reaction H2* → 2 H* on Ru(0001) precovered with 1.3 cymene per nm², 1.59 nm² cell, cymene: p-cymene; r²SCAN+rVV10//rev-vdW-DF2 (remark: the same calculation in rev-vdW-DF2 missed its lab check on clean surfaces' barriers; any barrier to entering the layer is left out; the top lies below the separated reactants or products); transition-state energy relative to the gas-phase reactant: -0.64 eV
HfZrO4 (Pc), Al on Zr's site next to Si on Hf's site, an ordered alloy, in its lowest form at each charge; HSE06 (remark: not checked against measurements); relaxation volume in charge state -1 with the Fermi level at the valence band maximum: -5.9 Å³; ΔV$_{rel}$ (q = -1, E$_F$ = E$_C$): -7.7 Å³; ∂E^f/∂ε$_{biax}$, (001) plane, tensile ε > 0, q = -1, E$_F$ = VBM: 106 meV/%; formation energy strain slope, uniaxial tension ∥ [100], q = -1, E$_F$ − E$_{VBM}$ = 0: -74 meV/%
Ni (Fm-3m), free-standing 0.61 nm diameter [110] nanowire, 7 atoms per repeat; r²SCAN on rescaled PBEsol geometries; Fermi-level DOS per atom: 1.04 states/(eV atom)
amorphous ternary oxide containing indium and gallium in a mole ratio of 1 to 5, O atom (bonded to 3 Ga; 3.53 Å from the defect) at an O vacancy with two H 4.2 and 7.2 Å away (charge +2; as one H on metal and a hydroxyl; the missing O was bonded to 3 Ga; the metals nearest to the vacant site are Ga at 1.9 Å, Ga at 2.2 Å, Ga at 2.3 Å, Ga at 3.0 Å and Ga at 3.0 Å); LAK on r²SCAN geometries (remark: such values missed their lab check; a learned potential made the glass); ¹⁷O quadrupole coupling constant (C_Q): 5.20 MHz
Mo(321) surface reaction Mo(cyclo[CCHCHCHCHCH])* → Mo* + cyclo[CCHCHCHCHCH]* in the presence of 7.2 C per nm², cell cross-section 1.11 nm^2; harmonic transition-state theory on optB88-vdW//rev-vdW-DF2 (remark: the same calculation in rev-vdW-DF2 missed its lab check on clean surfaces' barriers; the surface itself rearranges; the layer rearranges into a higher form than its reference, and a lower one may exist; the barrier may be far too high, as the path may not begin at the reactant's lowest pose); log10(k$_f$/s⁻¹) at 200 °C: -4.2; log10(k$_f$/s⁻¹) at 300 °C: -1.0; log10(k$_f$/s⁻¹) at 400 °C: 1.2
fluorinated wurtzite ZnO(10-10), with 11.9 F per nm², surface O atom (bonded to H and 3 Zn; donating an H bond to O; 1.8 Å below the adsorbate-free surface's top heavy atom) beside reacted acetylacetone (enol) (split into C5H7O2 (on Zn) and H (on O)), coverage 0.75 per nm²; PBEsol ΔSCF on r²SCAN+rVV10 geometries (remark: its lab check passed, but had no case like this; the surface is metastable, as it has a lower form; other products may be lower); O 1s binding energy (referenced to the vacuum level of the adsorbate-free surface, calibrated to one measured line): 538.39 eV; O 1s binding energy shift relative to the substrate peak: 1.20 eV
wurtzite AlN with 12.5% Ca and 12.5% Sn on the cation sublattice, fully relaxed, one Al$_{36}$Ca$_6$Sn$_6$N$_{48}$ SQS, uniform switching through the layered hexagonal (P6_3/mmc) structure; LDA (remark: the same calculation in r2SCAN+rVV10 missed its lab check; real films switch at far lower fields); E$_c$,int from the path's maximum slope, forward direction: 25.0 MV/cm; backward intrinsic coercive field (maximum-slope estimate from the switching path): 22.8 MV/cm
GaN (P6$_3$mc), PKA on the Ga sublattice, wurtzite (B4), 4-fold coordinated by N, 192-atom box at 0 K, initial momentum tilted about 3° from [11-20] and 33° from the bond vector toward a neighbor, with the Ga atom 3.2 Å ahead lying 0.2 Å off the recoil axis; r²SCAN molecular dynamics (remark: not checked against measurements; the pseudopotentials are a few % off in the closest collision); TDE for any surviving defect: 70.8 eV; threshold displacement energy for Frenkel pair formation (not necessarily involving the struck atom): 70.8 eV
rutile TiO2 (P42/mnm), Pt on Ti's site, net spin 2 μB at charge +2 and 1 μB at charge +1; HSE06 (remark: the spin is unsure; depends on the cell's size; the host also self-traps holes; such energies were too low in their lab check); Franck-Condon photoionization energy for hole release from charge +2: 1.48 eV
α-quartz SiO2 (P3221), Al on Si's site next to a vacancy of O, net spin 0 μB at charge +1 and 1 μB at charge 0, in a metastable form at charge 0; r²SCAN (remark: one charge is never the lowest (negative U); one vibration describes it poorly; such barriers missed their lab check, and real ones can be far lower); E$_b$,p (classical, CC diagram, q = 0 before capture): 2.07 eV
magnesium-doped ZrO$_2$ in the polar Pca2_1 phase, Mg on 6.25% of cation sites with compensating V_O on 3.12% of O sites, (001) epitaxial film, biaxial strain of 0%, alloy modelled by one Zr$_{30}$Mg$_2$O$_{62}$ SQS, spatially uniform switching via a tetragonal structure; HSE06 on r²SCAN+rVV10 geometries (remark: not checked against measurements; the polar phase is strongly distorted; probably an upper bound); ferroelectric switching barrier: 15.5 meV per formula unit
O$_2$(ads) on bare monoclinic-phase ZrO$_2$(001), molecularly adsorbed at 0.93 per nm²; r²SCAN+rVV10 (remark: the surface is metastable, as it has a lower form); shortest O(adsorbate)-Zr(surface) bond length: 2.63 angstrom; largest change in O–O bond distance upon adsorption: -0.001 angstrom